Cu₃V₂F₁₂·12H₂O (space group No. 2) by r2SCAN+U => elastic tensor component C44 14.9 GPa, elastic tensor component C55 15.5 GPa, elastic tensor component C66 17.5 GPa, elastic tensor component C14 3.8 GPa, elastic tensor component C15 -1.8 GPa, elastic tensor component C16 -5.8 GPa
UPdIn (space group No. 189) by DFT (r2SCAN) => shear modulus G 32.7 GPa, E 87.8 GPa, Poisson's ratio σ 0.34, D_calc 11.3 g/cm³, bulk modulus B 89.1 GPa, universal anisotropy factor AU 1.7
CuAlTeSe (space group No. 9) by GW (G0W0@r2SCAN) => Z_VBM 0.73, renormalisation factor Z at the conduction-band minimum 0.79
La₂Pd₃AuSi₄ (space group No. 115) by DFT (r2SCAN) => bulk elastic modulus 128 GPa
Sc₂CoSn₂ (space group No. 141) by DFT (r2SCAN) => Drude plasma energy ħΩ_p 1.62 eV, rms electron group velocity at EF 2.68 ×10⁵ m/s, electrical resistivity times electron MFP 52.8 ×10⁻¹⁶ Ω m², lowest Drude plasma frequency 1.51 eV, maximum plasma frequency 1.67 eV, ρλ along the most favorable axis 49.7 ×10⁻¹⁶ Ω m²
Sr5Ca5Sb6 (space group Amm2), 121Sb Mössbauer spectrum by r2SCAN+rVV10 => average Mössbauer isomer shift (IS) referenced to InSb 1.33 mm/s
YAlCO (space group No. 186) by DFT (r2SCAN) => conduction-band effective mass 0.51 mₑ
Cu3Cr2O8 (space group P-1) by r2SCAN+U => Cr atomic magnetic moment μ(Cr) -0.66 μ_B
LiHoW₂O₈ (space group No. 13) by DFT (r2SCAN) (remark: 4f levels left out) => energy above the hull (EAH) 0.0 meV atom⁻¹, D_calc 7.68 g/cm³, energy of formation including the spin-orbit interaction -2.740 eV per atom
LaFeCuC (space group P4/nmm) by DFT (r2SCAN) => E_f -0.03 eV per atom
K₄Pm₃AcO₈ (space group No. 166) by DFT (r2SCAN) (remark: 4f levels left out) => energy above the hull (EAH) 13 meV atom⁻¹, D_calc 5.44 g/cm³, energy of formation including the spin-orbit interaction -2.829 eV per atom
V₄Ru₅Zn (space group No. 123) by DFT (r2SCAN) => CIELAB lightness 83, a* value 0.00, b* value -1, chroma in the CIE L*a*b* colour space 1
HfTa₂Ru₃ (space group No. 65) by DFT (r2SCAN) => hafnium 5d density of states at the Fermi energy per eV per hafnium atom 0.35, tantalum 5d density of states at the Fermi energy per eV per tantalum atom 0.94, ruthenium 4d density of states at the Fermi energy per eV per ruthenium atom 0.72
V₅Mo₇ (space group No. 12) by DFT (r2SCAN) => elastic tensor component C46 0.5 GPa
Tl₃DySb₂S₆ (space group No. 12) by r2SCAN+rVV10 (remark: 4f levels left out) => calculated Eg^dir 1.08 eV, calculated band gap including spin-orbit coupling 0.91 eV, calculated smallest direct gap including spin–orbit coupling (SOC) 0.95 eV
Zr₅Sb₃S (space group No. 193) by DFT (r2SCAN) => bulk elastic modulus 123 GPa